First-principles data

With DFT-PBE, we obtain for the (110) surface of antifluorite Na2S (Fm-3m) (13.9 Å film) a surface energy γ of 0.39 J m-2.

With DFT-PBE, we obtain for the (11-20) surface of AuAg (P-6m2) (10.2 Å thick layer) a surface energy γ of 0.89 J m-2.

With AM05, we obtain for the (100) surface of YAl2N3 (P2_1/m) (5.6 Å thick layer) (remark: doubtful: it includes the strain energy of another functional's geometry) a surface energy γ of 3.11 J m-2.

Calculations on the (11-20) surface of ordered Ga0.2Al0.8P (R3m) (7.8 Å thick layer) with PBE+D4 (remark: doubtful: it includes the strain energy of another functional's geometry) yield a surface energy γ of 1.14 J m-2.

With DFT (r2SCAN), we obtain for the (100) surface of NbWO4 (Cmmm) (3.5 Å thick layer) a surface energy γ of 1.49 J m-2.

With EAM (force field), we obtain for the (311) surface of fcc copper (17.0 Å thick layer) a surface energy γ of 1.47 J m-2. As measured, Cu (Fm-3m) has a mean surface energy of 1.6 J/m² (just below melting point, approximate).

With DFT (LDA), we obtain for the (001) surface of CoNiSi2 (P21) (13.3 Å film) (remark: doubtful: it includes the strain energy of another functional's geometry) a surface energy γ of 1.62 J m-2.

With PET-OMat-S (machine-learned potential), we obtain for the (110) surface of alpha-molybdenum disilicide (I4/mmm) (9.1 Å thick layer) a surface energy γ of 1.97 J m-2.

Calculations on the (11-20) surface of WC-type niobium nitride (P-6m2) (5.9 Å thick layer) with PET-MAD-S 1.6 (machine-learned potential) yield a surface energy γ of 3.23 J m-2.

With DFT (r2SCAN), we obtain for the (001) surface of rutile titanium dioxide (5.9 Å thick layer) (remark: doubtful: it includes the strain energy of another functional's geometry) a surface energy γ of 1.22 J m-2. As measured, TiO2 (rutile, P42/mnm) has a mean surface energy of 2.2 J/m² (surface enthalpy).

With DFT-PBE, we obtain for the (010) surface of FeNiB2 (Pmn2_1) (15.6 Å thick layer) (remark: doubtful) a surface energy γ of 2.41 J m-2.

Calculations on the (11-20) surface of In2SbBi (R3m) (7.2 Å thick layer) with DFT-PBE yield a surface energy γ of 0.31 J m-2.